## K₂SnCl₆(110) [Fm3̄m] deposited on PbS(110) [Fm3̄m]
r2SCAN+rVV10 results
ideal work of separation: 0.147 J/m^2
minimum interfacial distance: 3.15 Å
interfacial dipole: 0.0151 eV